hybrid DFT (HSE06) run on Ba₂Ge₃SiO₁₀ [P2₁] finished: calculated band gap = 5.37 eV
HSE06 with spin-orbit coupling run on Bi₂SeS₂ [R3̄m] finished: calculated band gap = 0.61 eV